Simulation summary

Q: What does r2SCAN-D4//ωB97X-D3(BJ) give for the gas-phase dissociative electron attachment e⁻ + FeCpEt(CO)2 → FeEt(CO)2 + Cp⁻ (remark: not checked against measurements)?
A: The thermochemical threshold energy at 0 K is 1.52 eV.

Task: estimate the PBE0-D3(BJ)//ωB97X-D3(BJ) result for the gas-phase dissociative ionization e⁻ + LaCl3(NMe3) → LaCl3 + NMe3⁺ + 2 e⁻ (remark: not checked against measurements).
Answer: thermochemical threshold energy at 0 K 9.04 eV

Task: estimate the PBE0-D3(BJ)//ωB97X-D3(BJ) result for the gas-phase dissociative electron attachment e⁻ + SbMe2(NiPr2) → SbMe(NiPr2) + CH3⁻ (remark: not checked against measurements).
Answer: thermochemical threshold energy at 0 K 2.47 eV

Q: What does r2SCAN-D4//ωB97X-D3(BJ) give for the gas-phase dissociative ionization e⁻ + SiEt(NMe2) → SiEt + NMe2⁺ (rearranged) + 2 e⁻ (remark: not checked against measurements)?
A: The thermochemical threshold energy at 0 K is 9.75 eV.

Task: estimate the CCSD(T)//ωB97X-D3(BJ) result for the gas-phase dissociative ionization e⁻ + CoCp(NH3) → Co(NH3)⁺ + Cp + 2 e⁻ (remark: not checked against measurements; some of this molecule's thresholds have a large triples correction).
Answer: thermochemical threshold energy at 0 K 9.94 eV

Task: estimate the B2GP-PLYP-D3(BJ)//ωB97X-D3(BJ) result for the gas-phase dissociative ionization e⁻ + SiCl2(SMe) → SiCl2 + SMe⁺ (rearranged) + 2 e⁻ (remark: not checked against measurements).
Answer: thermochemical threshold energy at 0 K 9.86 eV

Q: What does CCSD(T)//ωB97X-D3(BJ) give for the C$_{2}$F$_{5}$⁺ + CH$_{2}$OH + 2e⁻ channel in electron ionization of gas-phase C$_{2}$F$_{5}$CH$_{2}$OH (parent molecule: 2,2,3,3,3-pentafluoro-1-propanol)?
A: The thermochemical threshold energy at 0 K is 13.24 eV.

Q: What does r2SCAN-D4//ωB97X-D3(BJ) give for the gas-phase ion-pair formation e⁻ + Zr(OMe)4(NHMe2) → Zr(OMe)3(NHMe2)⁺ + OCH3⁻ + e⁻ (remark: not checked against measurements)?
A: The thermochemical threshold energy at 0 K is 7.39 eV.

Q: What does ωB97M-V//ωB97X-D3(BJ) give for the gas-phase dissociative electron attachment e⁻ + Sb(tBu)Cl2 → Sb(tBu)Cl + Cl⁻ (remark: not checked against measurements)?
A: The thermochemical threshold energy at 0 K is -0.09 eV.

Q: What does PBE0-D3(BJ)//ωB97X-D3(BJ) give for the gas-phase dissociative ionization e⁻ + GeH3(SMe) → GeH3 + SMe⁺ (rearranged) + 2 e⁻ (remark: not checked against measurements)?
A: The thermochemical threshold energy at 0 K is 11.10 eV.

Q: What does PBE0-D3(BJ)//ωB97X-D3(BJ) give for gas-phase electron-impact dissociative ionization of TiCl$_{3}$(hmds) to TiCl$_{3}$⁺ + hmds, with 2 electrons outgoing (hmds: bis(trimethylsilyl)amido) (remark: not checked against measurements)?
A: The thermochemical threshold energy at 0 K is 12.65 eV.

Task: estimate the B2GP-PLYP-D3(BJ)//ωB97X-D3(BJ) result for the gas-phase ion-pair formation e⁻ + MnCp(CO)2(N2) → MnCp(CO)2⁻ + N2⁺ + e⁻ (remark: not checked against measurements; the double hybrid and the other functionals disagree; spin-contaminated).
Answer: thermochemical threshold energy at 0 K 16.47 eV

Q: What does B2GP-PLYP-D3(BJ)//ωB97X-D3(BJ) give for dissociative electron capture by gaseous LaCl$_{2}$(NiPr$_{2}$) to give LaCl(NiPr$_{2}$) + Cl⁻ (remark: not checked against measurements)?
A: The thermochemical threshold energy at 0 K is 1.86 eV.

Q: What does r2SCAN-D4//ωB97X-D3(BJ) give for the gas-phase dissociative electron attachment e⁻ + BBr3(NHMe2) → BBr2(NHMe2) + Br⁻ (remark: not checked against measurements)?
A: The thermochemical threshold energy at 0 K is 0.63 eV.

Q: What does B2GP-PLYP-D3(BJ)//ωB97X-D3(BJ) give for the gas-phase dissociative electron attachment e⁻ + GeMe3(dmp) → GeMe3⁻ + dmp (dmp: 3-dimethylaminopropyl) (remark: not checked against measurements)?
A: The thermochemical threshold energy at 0 K is 2.17 eV.

Q: What does CCSD(T)//ωB97X-D3(BJ) give for the gas-phase dissociative electron attachment e⁻ + La(vinyl)3 → La(vinyl)2 + C2H3⁻ (remark: not checked against measurements)?
A: The thermochemical threshold energy at 0 K is 2.67 eV.

Q: What does CCSD(T)//ωB97X-D3(BJ) give for the gas-phase dissociative ionization e⁻ + TaEtCl3 → TaEtCl2 + Cl⁺ + 2 e⁻ (remark: not checked against measurements; a ground state's spin is unsure)?
A: The thermochemical threshold energy at 0 K is 17.53 eV.

Task: estimate the B2GP-PLYP-D3(BJ)//ωB97X-D3(BJ) result for the gas-phase dissociative electron attachment e⁻ + AsMe2(NHtBu) → AsMe(NHtBu)⁻ + CH3 (remark: not checked against measurements).
Answer: thermochemical threshold energy at 0 K 1.92 eV

Task: estimate the B2GP-PLYP-D3(BJ)//ωB97X-D3(BJ) result for the gas-phase dissociative ionization e⁻ + NbF4(OtBu) → NbF3(OtBu)⁺ + F + 2 e⁻ (remark: not checked against measurements).
Answer: thermochemical threshold energy at 0 K 12.06 eV

Q: What does PBE0-D3(BJ)//ωB97X-D3(BJ) give for the gas-phase dissociative ionization of the LaCl$_{3}$–tetrahydrofuran complex to the THF radical cation, neutral LaCl$_{3}$ and 2 electrons (thf: tetrahydrofuran) (remark: not checked against measurements)?
A: The thermochemical threshold energy at 0 K is 10.38 eV.

Task: estimate the r2SCAN-D4//ωB97X-D3(BJ) result for gas-phase electron-impact dissociative ionization of GeH$_{3}$(hmds) to GeH$_{3}$⁺ + hmds, with 2 electrons outgoing (hmds: bis(trimethylsilyl)amido) (remark: not checked against measurements).
Answer: thermochemical threshold energy at 0 K 11.64 eV

Task: estimate the CCSD(T)//ωB97X-D3(BJ) result for the gas-phase ion-pair formation e⁻ + AlF3(thf) → AlF3⁻ + THF⁺ + e⁻ (thf: tetrahydrofuran) (remark: not checked against measurements).
Answer: thermochemical threshold energy at 0 K 10.16 eV

Q: What does PBE0-D3(BJ)//ωB97X-D3(BJ) give for the gas-phase dissociative electron attachment e⁻ + GeCpCl3 → GeCpCl2⁻ + Cl (remark: not checked against measurements)?
A: The thermochemical threshold energy at 0 K is 0.50 eV.

Q: What does CCSD(T)//ωB97X-D3(BJ) give for the gas-phase dissociative ionization e⁻ + AlMe3(NMe3) → AlMe3 + NMe3⁺ + 2 e⁻ (remark: not checked against measurements)?
A: The thermochemical threshold energy at 0 K is 9.06 eV.

Q: What does B2GP-PLYP-D3(BJ)//ωB97X-D3(BJ) give for the gas-phase dissociative ionization e⁻ + PdF(acac) → PdF + acac⁺ (rearranged) + 2 e⁻ (acac: acetylacetonato) (remark: not checked against measurements)?
A: The thermochemical threshold energy at 0 K is 11.17 eV.

Q: What does ωB97M-V//ωB97X-D3(BJ) give for the gas-phase dissociative ionization e⁻ + Hf(NMe2)3(O2CH) → Hf(NMe2)2(O2CH) + NMe2⁺ (rearranged) + 2 e⁻ (remark: not checked against measurements)?
A: The thermochemical threshold energy at 0 K is 9.98 eV.

Task: estimate the r2SCAN-D4//ωB97X-D3(BJ) result for the gas-phase ion-pair formation e⁻ + BCpMe2 → BMe2⁺ + Cp⁻ + e⁻ (remark: not checked against measurements).
Answer: thermochemical threshold energy at 0 K 7.79 eV

Task: estimate the r2SCAN-D4//ωB97X-D3(BJ) result for the gas-phase dissociative ionization e⁻ + ScCl2(OtBu) → ScCl2⁺ + OtBu + 2 e⁻ (remark: not checked against measurements).
Answer: thermochemical threshold energy at 0 K 12.06 eV

Task: estimate the CCSD(T)//ωB97X-D3(BJ) result for the gas-phase dissociative electron attachment e⁻ + SnMe3(OSiH3) → SnMe2(OSiH3) + CH3⁻ (remark: not checked against measurements).
Answer: thermochemical threshold energy at 0 K 2.94 eV

Q: What does B2GP-PLYP-D3(BJ)//ωB97X-D3(BJ) give for the gas-phase ion-pair formation e⁻ + Ti(OMe)4(AsH3) → Ti(OMe)3(AsH3)⁺ + OCH3⁻ + e⁻ (remark: not checked against measurements)?
A: The thermochemical threshold energy at 0 K is 7.64 eV.

Q: What does CCSD(T)//ωB97X-D3(BJ) give for the gas-phase dissociative electron attachment e⁻ + SbCl2(OiPr) → SbCl(OiPr)⁻ + Cl (remark: not checked against measurements)?
A: The thermochemical threshold energy at 0 K is 2.00 eV.

Q: What does ωB97M-V//ωB97X-D3(BJ) give for the gas-phase dissociative ionization e⁻ + WO(NMe2)2 → WO(NMe2) + NMe2⁺ (rearranged) + 2 e⁻ (remark: not checked against measurements)?
A: The thermochemical threshold energy at 0 K is 9.96 eV.